According to DFT-PBEsol, N2SZr2 [P6_3/mmc] has a static dielectric constant κ of 22.
According to r2SCAN+D3(BJ)-ATM, w-boron nitride (under biaxial strain of -0.8% in the (10-10) plane) has a static dielectric constant κ of 7. As measured, unstrained BN (cubic) has a static permittivity of 7.1 (polycrystal, 298 K, hot-pressed compact of crystallites, infrared reflectivity oscillator analysis).